Calculated properties

* PtS2, sheet, on the lattice of PtSe2: PBEsol computed energy band gap 1.39 eV